Computed values

Calculations on the reaction CH3CHCHC* → CH2CHCHC* + H* on Si-terminated ZrSi2(021) (axes c < a < b) with harmonic transition-state theory on optB88-vdW//rev-vdW-DF2 (remark: the same calculation in rev-vdW-DF2 missed its lab check on barriers) yield a base-10 logarithm of the forward reaction rate constant in s⁻¹ at 200 °C of 0.0, a base-10 logarithm of the forward reaction rate constant in s⁻¹ at 300 °C of 2.4, a base-10 logarithm of the forward reaction rate constant in s⁻¹ at 400 °C of 4.0 and a 300 °C reverse rate constant per site at unit coverages, log10(k/s⁻¹) of 0.2.